Crystal; System; Functional; Remark; Result
the reaction Rh(acac)3* → Rh(CH3C(O)CHC(CH2)O)(acac)2* + H* on Rh(111) precovered with 0.6 acac per nm²; 1.57 nm² cell, acac: acetylacetonate; r2SCAN+rVV10//rev-vdW-DF2; "the same calculation in rev-vdW-DF2 missed its lab check on clean surfaces' barriers; the slab's lower magnetic state isn't used"; "energy barrier for the surface reaction from the adsorbed initial state 0.31 eV; transition-state destabilisation relative to the clean surface, both energies referenced to the gas (positive = less stable) -0.08 eV"
decomposition of surface-bound BF2 to surface-bound BF and fluorine adatom on Mo(110); -; rev-vdW-DF2; this method missed its lab check; energy barrier for the surface reaction from the adsorbed initial state 0.28 eV
formation of surface-bound Ta(N(CH3)2)4 and N(CH3)2 fragments from adsorbed Ta(N(CH3)2)5 on the (10-12) face of TaSi2 terminated by Si atoms; -; rev-vdW-DF2; this method missed its lab check; "energy barrier for the surface reaction from the adsorbed initial state 0.46 eV; saddle-point energy with respect to the gaseous reactant -0.52 eV"
the reaction H2O* → OH* + H* on Si-terminated Mo3Si(110); -; optB88-vdW//rev-vdW-DF2; the same calculation in rev-vdW-DF2 missed its lab check; "energy barrier for the surface reaction from the adsorbed initial state 0.97 eV; saddle-point energy with respect to the gaseous reactant 0.36 eV"
Cl atom transfer from adsorbed AlH3Cl to the Al-terminated θ-CuAl2(001) surface, leaving AlH3*; -; r2SCAN+rVV10//rev-vdW-DF2; the same calculation in rev-vdW-DF2 missed its lab check; energy barrier for the surface reaction from the adsorbed initial state 0.43 eV
cleavage of adsorbed SiClI into adsorbed SiCl and one I adatom on the Si-terminated (021) face of TiSi2 in the C49 structure (lattice constants ordered a < c < b); -; rev-vdW-DF2; "this method missed its lab check; the saddle is mainly another motion than the bond's breaking"; energy barrier for the surface reaction from the adsorbed initial state 0.17 eV
SiN_ads → N_ads + Si_ads on the (10-15) surface of ruthenium; -; optB88-vdW//rev-vdW-DF2; the same calculation in rev-vdW-DF2 missed its lab check; energy barrier for the surface reaction from the adsorbed initial state 0.77 eV
decomposition of surface-bound Si2H6 to surface-bound SiH3SiH2 and hydrogen adatom on W(110); -; rev-vdW-DF2; "this method missed its lab check; an adsorbate has partly split; it probably has a faster way to split; further bonds break past the saddle"; energy barrier for the surface reaction from the adsorbed initial state 0.03 eV
Ir(CH2CHCCH2)* → Ir* + CH2CHCCH2* on the Ir(111) surface; -; RPBE//rev-vdW-DF2; -; energy barrier for the surface reaction from the adsorbed initial state 0.78 eV
SiH3F(ads) → SiH2F(ads) + H(ads) on Si-terminated CoSi2(111); -; RPBE//rev-vdW-DF2; -; "energy barrier for the surface reaction from the adsorbed initial state 0.57 eV; saddle-point energy with respect to the gaseous reactant 0.66 eV"
decomposition of the NH adsorbate to H and N adatoms on mixed Al/Sc-terminated Al3Sc(111); -; rev-vdW-DF2; this method missed its lab check; energy barrier for the surface reaction from the adsorbed initial state 1.71 eV
decomposition SiClI3* → SiClI2* + I* over Ni-terminated δ-Ni2Si(100), indexed with b < a < c; -; rev-vdW-DF2; "this method missed its lab check; the saddle has no imaginary mode on a rigid slab; the barrier may be too low, as DFT didn't follow the whole path; the saddle is mainly another motion than the bond's breaking"; "energy barrier for the surface reaction from the adsorbed initial state 0.04 eV; saddle-point energy with respect to the gaseous reactant -1.86 eV"